Computed values

We ran PBEsol on Eu:Hf₀.₅Zr₀.₅O₂ in the antipolar Pbca phase, 18.8 cation% Eu, with compensating V_O on 4.69% of O sites (σ = 0, single SQS configuration, Hf₁₃Zr₁₃Eu₆O₆₁) (remark: not checked against measurements; the antipolar phase is strongly distorted; a more distorted form of the stress-free antipolar phase is lower) and found that its pseudocubic lattice parameter, shortest axis is 5.109 angstrom, its middle pseudocubic lattice parameter is 5.147 angstrom and its length of the longest pseudocubic cell edge is 5.231 angstrom. When polar orthorhombic (Pca21) Hf0.5Zr0.5O2 with Al on 6.25% of the cation sites and Ta on 6.25% of the cation sites (clamped to the polar phase's (001) plane at 0% biaxial strain, in its own lowest orientation, one quasi-random Hf14Zr14Al2Ta2O64 cell) is calculated with r2SCAN (remark: not checked against measurements), the pseudocubic lattice parameter, shortest axis is 5.010 angstrom, the middle pseudocubic lattice parameter is 5.053 angstrom and the length of the longest pseudocubic cell edge is 5.274 angstrom. We ran r2SCAN on Ag-substituted m-phase HfO₂ (P21/c) with an Ag cation fraction of 6.25% and a compensating O-vacancy fraction of 4.69% (σ = 0, single SQS configuration, Hf₃₀Ag₂O₆₁) (remark: not checked against measurements) and found that its pseudocubic lattice parameter, shortest axis is 5.121 angstrom, its middle pseudocubic lattice parameter is 5.178 angstrom and its length of the longest pseudocubic cell edge is 5.310 angstrom. We ran PBEsol on antipolar orthorhombic HfO₂ (space group Pbca) with substitutional lanthanum at 6.25% of cation sites, charge-compensating vacancies at 1.56% of O sites and uncompensated vacancies at another 1.56% of O sites (σ = 0, single SQS configuration, Hf₃₀La₂O₆₂) (remark: not checked against measurements) and found that its pseudocubic lattice parameter, shortest axis is 5.011 angstrom, its middle pseudocubic lattice parameter is 5.083 angstrom and its length of the longest pseudocubic cell edge is 5.243 angstrom. When monoclinic (P21/c) HfO2 with Ba on 6.25% of the cation sites and compensating vacancies on 3.12% of the O sites (clamped to the polar phase's (111) plane at 0% biaxial strain, in its own lowest orientation, one quasi-random Hf30Ba2O62 cell) is calculated with LDA (remark: not checked against measurements; the monoclinic phase is strongly distorted), the pseudocubic lattice parameter, shortest axis is 5.040 angstrom, the middle pseudocubic lattice parameter is 5.126 angstrom and the length of the longest pseudocubic cell edge is 5.317 angstrom. We ran r2SCAN+rVV10 on antipolar orthorhombic (Pbca) Hf0.5Zr0.5O2 with Ga on 12.5% of the cation sites and compensating vacancies on 3.12% of the O sites (clamped to the polar phase's (111) plane at 0% biaxial strain, in its own lowest orientation, one quasi-random Hf14Zr14Ga4O62 cell) (remark: not checked against measurements) and found that its pseudocubic lattice parameter, shortest axis is 5.000 angstrom, its middle pseudocubic lattice parameter is 5.053 angstrom and its length of the longest pseudocubic cell edge is 5.228 angstrom. When Be:HfO₂ in the antipolar Pbca phase, 3.12 cation% Be, with compensating V_O on 1.56% of O sites (+2% biaxial strain relative to the polar phase's (111) plane, lowest-energy orientation for this phase, one Hf₃₁BeO₆₃ SQS cell) is calculated with PBEsol (remark: not checked against measurements), the pseudocubic lattice parameter, shortest axis is 5.059 angstrom, the middle pseudocubic lattice parameter is 5.069 angstrom and the length of the longest pseudocubic cell edge is 5.264 angstrom. We ran PBEsol on tetragonal (P42/nmc) ZrO2 with La on 12.5% of the cation sites and Mo on 6.25% of the cation sites (stress-free, one quasi-random Zr26La4Mo2O64 cell) (remark: not checked against measurements; the tetragonal cell is distorted, and is tetragonal only on average) and found that its pseudocubic lattice parameter, shortest axis is 5.142 angstrom, its middle pseudocubic lattice parameter is 5.157 angstrom and its length of the longest pseudocubic cell edge is 5.274 angstrom. When monoclinic (P21/c) Hf0.5Zr0.5O2 with Sr on 6.25% of the cation sites and Nb on 12.5% of the cation sites (stress-free, one quasi-random Hf13Zr13Nb4Sr2O64 cell) is calculated with PBEsol (remark: not checked against measurements), the pseudocubic lattice parameter, shortest axis is 5.130 angstrom, the middle pseudocubic lattice parameter is 5.209 angstrom and the length of the longest pseudocubic cell edge is 5.283 angstrom.